DFT results

Crystal, Space group, observed, Method, Result
(B3P4H16)(BF4), P2_1/m, -, HSE06, calculated minimum vertical gap between the valence and conduction bands 6.80 eV
SiC (silicon carbide), P-3m1, "SiC (4-layer polytype, P63mc): density 3.21 g/cm³ (ceramic, sintered, mixed 4H/6H, powder with 0.6 wt% O); SiC (cubic, F-43m): smallest direct gap 6.0 eV (300 K)", HSE06, calculated minimum vertical gap between the valence and conduction bands 2.78 eV; density 3.17 g cm⁻³; E_compound − E_competing phases 129 meV per atom